## C (space group Fd-3m), In_{C}, charge +1, spin 1, about C3v symmetry, nucleus: C with 4 C at 1.50 to 1.57 Å, 1.5 Å from the atom with the most spin, mean of 6 alike
DFT-HSE06 results
principal ¹³C hyperfine value (smallest in size): -3.19 MHz
principal ¹³C hyperfine value (middle in size): -7.18 MHz
principal ¹³C hyperfine value (largest in size): -8.46 MHz
core-polarization part of the isotropic ¹³C hyperfine coupling: -0.97 MHz

## 4H-SiC (space group P6_3mc), C_{Si}-O_{C} complex, 4H polytype, charge +1, spin 1/2, on the hexagonal site of C and the quasi-cubic site of Si, about Cs symmetry, nucleus: C with 4 Si at 1.88 to 1.90 Å, 4.42 Å from the atom with the most spin
DFT-HSE06 results
principal ¹³C hyperfine value (smallest in size): 15.7 MHz
principal ¹³C hyperfine value (middle in size): 15.8 MHz
principal ¹³C hyperfine value (largest in size): 20.9 MHz
core-polarization part of the isotropic ¹³C hyperfine coupling: -1.42 MHz